Q: What does HSE06 + SOC give for valence-band holes in HgCdSe2 (Pmn2_1)?
A: The Seebeck coefficient S at T = 900 K and doping concentration 1e+18 cm⁻³ is -34 μV/K, the Seebeck coefficient S at T = 900 K and doping concentration 1e+19 cm⁻³ is 426 μV/K, the Seebeck coefficient S at T = 900 K and doping concentration 1e+20 cm⁻³ is 260 μV/K and the Seebeck coefficient S at T = 900 K and doping concentration 1e+21 cm⁻³ is 112 μV/K.

Task: estimate the r2SCAN + SOC result for valence-band holes in thortveitite-type In2Ge2O7.
Answer: Seebeck coefficient S at T = 900 K and doping concentration 1e+18 cm⁻³ 871 μV/K, Seebeck coefficient S at T = 900 K and doping concentration 1e+19 cm⁻³ 673 μV/K, Seebeck coefficient S at T = 900 K and doping concentration 1e+20 cm⁻³ 475 μV/K and Seebeck coefficient S at T = 900 K and doping concentration 1e+21 cm⁻³ 280 μV/K

Task: estimate the r2SCAN + SOC result for electrons in CsLiN2H4S2O6 (P-1).
Answer: Seebeck coefficient S at T = 900 K and doping concentration 1e+18 cm⁻³ -555 μV/K, Seebeck coefficient S at T = 900 K and doping concentration 1e+19 cm⁻³ -358 μV/K and Seebeck coefficient S at T = 900 K and doping concentration 1e+20 cm⁻³ -173 μV/K

Q: What does r2SCAN + SOC give for electrons in NaScCl4 (Pbcn) (remark: The electrons are so heavy that they may hop rather than move in bands, which the calculation assumes)?
A: The Seebeck coefficient S at T = 900 K and doping concentration 1e+18 cm⁻³ is -837 μV/K, the Seebeck coefficient S at T = 900 K and doping concentration 1e+19 cm⁻³ is -638 μV/K, the Seebeck coefficient S at T = 900 K and doping concentration 1e+20 cm⁻³ is -440 μV/K and the Seebeck coefficient S at T = 900 K and doping concentration 1e+21 cm⁻³ is -239 μV/K.